## ThNi2 in Fd-3m, gold substituting for nickel, 1 in 16
r2SCAN+rVV10 results
substitution energy: 0.1 eV

## ordered ZnS0.5Se0.5 in P-4m2, bismuth substituting for selenium, under -0.8% of biaxial strain in the (001) plane, 1 in 8
PBE+D3 results
remark: doubtful: it includes the strain energy of another functional's geometry
substitution energy: 3.2 eV

## HfSnSSe3 in P3m1, chlorine substituting for sulfur, 1 in 4
DFT-PBE results
remark: doubtful: it includes the strain energy of another functional's geometry
substitution energy: -0.5 eV

## Fe3Sn in Fm-3m, As substituting for Sn, 1 in 8
PET-OMat-S (machine-learned potential) results
substitution energy: -0.6 eV

## δ-Pd2Al3, gallium substituting for aluminum (6-fold site), 1 in 18
DFT-PBE results
substitution energy: 0.5 eV

## Ge2Sn in P3m1, In substituting for Sn (site 2 of 2), 1 in 8
DFT-PBE results
substitution energy: 0.2 eV

## GaAl5As6 in Pmm2, phosphorus substituting for arsenic (site 1 of 4), 1 in 12
RPBE results
remark: doubtful: it includes the strain energy of another functional's geometry
substitution energy: -0.2 eV

## TaWMo2Se8 in Pmm2, Sb substituting for Se (next to 1 Mo and 2 W), 1 in 16
PBE+D3(BJ) results
substitution energy: 1.9 eV

## ordered Sn0.75Ge0.25O2 in Immm, bismuth substituting for tin (site 2 of 2), 1 in 6
SevenNet-l3i5+D3(BJ) (machine-learned potential) results
substitution energy: 2.7 eV

## ordered Sn0.375Si0.625 in P3m1, phosphorus substituting for silicon (site 4 of 5), 1 in 20
DFT-PBE results
remark: doubtful: it includes the strain energy of another functional's geometry
substitution energy: -0.1 eV

## InS in P63/mmc, Si substituting for In, 1 in 16
PBE+D3(BJ) results
substitution energy: 1.3 eV

## cubic perovskite strontium titanium oxide, tantalum substituting for titanium, 1 in 8
DFT (r2SCAN) results
remark: doubtful
substitution energy: 0.7 eV

## FeB-type titanium monosilicide, antimony substituting for silicon, 1 in 16
PET-OMAD-S (machine-learned potential) results
substitution energy: 1.9 eV

## Pt2SSe3 in P3m1, P substituting for S, 1 in 4
DFT (LDA) results
remark: doubtful: it includes the strain energy of another functional's geometry
substitution energy: 0.3 eV

## Cd2SeTe in R3m, S substituting for Se, 1 in 7
PET-OMAD-S (machine-learned potential) results
substitution energy: 0.0 eV

## pseudocubic cadmium indium selenide, chlorine substituting for selenium, 1 in 16
MACE-MPA-0+D3(BJ) (machine-learned potential) results
substitution energy: -0.7 eV